compound, space group, functional, remark, energy relative to the I-42d structure [meV/atom]
GeS2, P42/nmc, DFT-LDA, doubtful: it includes the strain energy of another functional's geometry, 8.12
rhombohedral AgAlS2, #166, SOGGA, -, 0.74
orthorhombic AgGaSe2, #31, hybrid DFT (HSE06), doubtful: it includes the strain energy of another functional's geometry, 93.95
orthorhombic SiS2, -, CAM-B3LYP, doubtful: it includes the strain energy of another functional's geometry, -33.37
orthorhombic CuInTe2, #31, hybrid DFT (HSE06), doubtful: it includes the strain energy of another functional's geometry, 56.69